First-principles data

1. AsSe2 in C2: r2SCAN+D3(BJ) directional harmonic mean hole mass ⟨1/m$_{h}$*⟩⁻¹ 0.448 m₀
2. C$_{10}$H$_{12}$N$_{2}$O$_{8}$Se$_{2}$ in P-1, on the lattice of C10H12N2O8S2: rVV10 (remark: doubtful) directional harmonic mean hole mass ⟨1/m$_{h}$*⟩⁻¹ 6.516 m₀
3. palmierite-type Sr$_{3}$V$_{2}$O$_{8}$, +1% biaxial strain in the (10-10) plane: DFT (PBEsol) (remark: doubtful) directional harmonic mean hole mass ⟨1/m$_{h}$*⟩⁻¹ 2.024 m₀
4. 3R β-CuCNS, -0.8% uniaxial strain along [11-20]: WC directional harmonic mean hole mass ⟨1/m$_{h}$*⟩⁻¹ 0.764 m₀
5. GaAl$_{5}$P$_{5}$N in P3m1: DFT (PBEsol) directional harmonic mean hole mass ⟨1/m$_{h}$*⟩⁻¹ 0.335 m₀
6. AlGaS$_{2}$Te in Pmm2, +4.5% shear strain between [100] and [001]: r2SCAN+rVV10 directional harmonic mean hole mass ⟨1/m$_{h}$*⟩⁻¹ 2.017 m₀
7. AuAsO$_{2}$ in C2/m: DFT (r2SCAN) directional harmonic mean hole mass ⟨1/m$_{h}$*⟩⁻¹ 0.545 m₀
8. HoLa$_{2}$O$_{4}$Cl in P4/mmm: hybrid DFT (HSE06) directional harmonic mean hole mass ⟨1/m$_{h}$*⟩⁻¹ 1.563 m₀, maximum local spin moment 3.967 Bohr magnetons
9. BaSrCdP$_{2}$ in Cmc2$_{1}$, on the lattice of BaSrZnP2: DFT (r2SCAN) directional harmonic mean hole mass ⟨1/m$_{h}$*⟩⁻¹ 0.376 m₀
10. Hf$_{2}$TiSiO$_{8}$ in Cmm2, -1% biaxial strain in the (001) plane: DFT (PBEsol) directional harmonic mean hole mass ⟨1/m$_{h}$*⟩⁻¹ 2.149 m₀, strain energy 3.028 meV/atom, mean biaxial stress (tension positive) -4.247 GPa
11. Cd$_{2}$GeTe$_{4}$ in I-42m: vdW-DF-cx (remark: doubtful) directional harmonic mean hole mass ⟨1/m$_{h}$*⟩⁻¹ 0.255 m₀
12. ordered AuScTe$_{0.25}$Se$_{1.75}$ in Pm, on the lattice of Au4In4TeSe7: DFT (r2SCAN) (remark: doubtful: a control may not isolate what it is meant to, or may not be quite as described) directional harmonic mean hole mass ⟨1/m$_{h}$*⟩⁻¹ 0.780 m₀
13. As2S2Se in R-3m, on the lattice of Sc2S2Se: r2SCAN+D3(BJ) directional harmonic mean hole mass ⟨1/m$_{h}$*⟩⁻¹ 0.581 m₀, Hill shear modulus 22.67 GPa, isotropic Young's modulus in the Voigt–Reuss–Hill (VRH) scheme 54.19 GPa, elastic stiffness c11 97.40 GPa, elastic stiffness c12 27.09 GPa
14. CS$_{2}$ in Cmce: r2SCAN+D3(BJ) (remark: doubtful) directional harmonic mean hole mass ⟨1/m$_{h}$*⟩⁻¹ 1.219 m₀
15. BaGe7P12 in R-3: DFT (PBEsol) directional harmonic mean hole mass ⟨1/m$_{h}$*⟩⁻¹ 0.429 m₀, Hill shear modulus 34.17 GPa, isotropic Young's modulus in the Voigt–Reuss–Hill (VRH) scheme 82.10 GPa, elastic stiffness c11 104.9 GPa, elastic stiffness c12 21.51 GPa
16. C$_{14}$H$_{16}$N$_{2}$O$_{6}$ in P-1, at 4 GPa: MVS (remark: doubtful) directional harmonic mean hole mass ⟨1/m$_{h}$*⟩⁻¹ 2.301 m₀
17. HfPtS$_{4}$ in P2/m: rev-vdW-DF2 directional harmonic mean hole mass ⟨1/m$_{h}$*⟩⁻¹ 0.592 m₀
18. Na$_{2}$MgH$_{4}$ in I4/mmm: DFT (LDA) (remark: doubtful) directional harmonic mean hole mass ⟨1/m$_{h}$*⟩⁻¹ 0.933 m₀
19. BP in P63/mmc, +1.5% biaxial strain in the (0001) plane: DFT (LDA) directional harmonic mean hole mass ⟨1/m$_{h}$*⟩⁻¹ 0.336 m₀
20. Ge$_{2}$N$_{2}$O in Cmc2$_{1}$, +1.12% shear strain between [100] and [010]: DFT (LDA) (remark: doubtful) directional harmonic mean hole mass ⟨1/m$_{h}$*⟩⁻¹ 1.490 m₀
21. CaZn$_{2}$S$_{3}$ in C2/m: DFT (LDA) directional harmonic mean hole mass ⟨1/m$_{h}$*⟩⁻¹ 0.500 m₀
22. anti-Ruddlesden–Popper Ca$_{4}$Bi$_{2}$O, +1.5% uniaxial strain along [100]: LAK directional harmonic mean hole mass ⟨1/m$_{h}$*⟩⁻¹ 0.201 m₀
23. CdSiN$_{2}$ in I-42d, +2.4% biaxial strain in the (001) plane: HLE17 (remark: doubtful) directional harmonic mean hole mass ⟨1/m$_{h}$*⟩⁻¹ 1.538 m₀
24. I$_{2}$Br in C2: r2SCAN+D3(BJ) (remark: doubtful) directional harmonic mean hole mass ⟨1/m$_{h}$*⟩⁻¹ 0.965 m₀